formula & space group & case & functional & remark & result \\
\hline
isolated neutral Co–Pd atom pair & - & lowest electronic state found, classical scattering, repulsive part of the potential, vs. center-of-mass energy & scalar-relativistic PBE0 & not checked against measurements & diffusion cross-section Q⁽¹⁾ at E = 100 eV 3.90 Å²; diffusion cross-section Q⁽¹⁾ at E = 300 eV 2.47 Å²; diffusion cross-section Q⁽¹⁾ at E = 1000 eV 1.39 Å²; diffusion cross-section Q⁽¹⁾ at E = 3000 eV 0.757 Å² \\
amorphous TiO2 & - & one H2O molecule, at one cell's lowest site, centred 2.18 Å from the nearest atom of the undisturbed glass, closest contact H to O 1.60 Å & r2SCAN on r2SCAN+rVV10 geometries & not checked against measurements; a learned potential made the glass; for the intact gas, which may also react with the glass & ΔE$_{sol}$ (free gas → dissolved state, negative if exothermic) -0.29 eV \\
Σ19 (532)[-111] symmetrical tilt grain boundary in body-centered cubic tantalum & - & - & RPBE & not checked against measurements; may depend on the cell's size & work of separation into two free surfaces 4.03 J/m^2 \\
3C-SiC & - & substitutional Re impurity at the Si site (Re$_{\mathrm{Si}}$) & r2SCAN & the spin is unsure & local magnetic moment on the Re atom in charge state 0, within its PAW sphere 0.88 μB \\
single H$_2$ molecule in an interstitial position in amorphous 2:1 In-Zn oxide & - & mean across sites adjacent to voids & r2SCAN + transition-state theory & a learned potential made the glass; not checked against measurements; only 4 of 8 sites gave a value & log10 of the lowest-barrier hop's rate per second (charge 0, from one H on metal and a hydroxyl to H2, at 100 °C) 6.1; log10 of the lowest-barrier hop's rate per second (charge 0, from one H on metal and a hydroxyl to H2, at 250 °C) 8.1 \\
Al$_2$O$_3$/GaN(0001) & - & Al atom (bonded to 4 O at 1.73 to 1.81 Å; 1.8 Å from the defect's centre; 1.5 Å into the amorphous Al2O3 from the interface at the Ga face (0001) of GaN) at an O vacancy (charge +2; 2.7 Å into the amorphous Al2O3 from the interface at the Ga face (0001) of GaN) in a stack & HSE06 & one small model of the interface; the glass has partly ordered; includes a wider rearrangement of the stack; atoms move off their sites & ground-state IAO charge of Al 1.33 e \\
amorphous ZrO2 & - & one Ar atom, at one cell's bottleneck, in a ring of 5 Zr and 5 O atoms, centred 0.95 Å from the nearest atom of the undisturbed glass, closest contact Ar to O 2.41 Å & PBE0-D3(BJ) on r2SCAN+rVV10 geometries & not checked against measurements; a learned potential made the glass; bonds of the glass change; a lower path may be missing & gas permeation barrier, taken as the maximum insertion energy along the easiest path through the glass with respect to the free gas 5.19 eV; activation energy for diffusion, from the most stable site to the top of the easiest path through the glass 4.00 eV \\
the gas-phase reaction Si(NMe2)(OiPr)3 → Si(NMe2)(OiPr)2 + OiPr & - & - & a collision-limit estimate on ωB97M-V//PBE0-D3(BJ) & not checked against measurements & log10 of the upper-bound first-order rate constant (s⁻¹) in the high-pressure limit at 200 °C -37.5; log10 of the upper-bound first-order rate constant (s⁻¹) in the high-pressure limit at 300 °C -27.3; log10 of the upper-bound first-order rate constant (s⁻¹) in the high-pressure limit at 400 °C -20.1 \\
AlCl3 adsorbate on a clean amorphous HfO2 substrate & - & molecularly adsorbed at 0.84 per nm² & r2SCAN+rVV10 & one small patch, and a learned potential made the glass & net Bader charge of the adsorbate 0.09 e; vacuum level shift ΔE$_{vac}$ due to adsorption 0.59 eV \\
zinc blende GaP & - & P monovacancy (V$_{\mathrm{P}}$), charge +2, spin 1/2, about C3v symmetry, nucleus: P with 4 Ga at 2.35 to 2.37 Å, 5.77 Å from the atom with the most spin, mean of 6 alike & HSE06 & this charge is never the stable one & Voronoi spin population of the atom 0.004 electrons; N$_s$↑ − N$_s$↓ in the atom's PAW sphere 0.001 electrons; local p-channel spin population (PAW-sphere projection) 0.002 electrons \\
C & Fd-3m & Tl on C's site at the intrinsic stacking fault on (111), charge -1 & r2SCAN (VASP) & not checked against measurements & segregation energy at the site closest to the fault plane (negative = bound) -1.129 eV \\
short-circuited metal-insulator-metal stack (metal: Cu(110), insulator: wurtzite AlN(0001)) & - & 8 cation layers thick, fcc Cu strained to match the film, abrupt interfaces, single domain & RPBE on r2SCAN+rVV10 geometries & not checked against measurements & out-of-plane electric field in the film (negative when opposite to the polarization) -6.3 MV/cm \\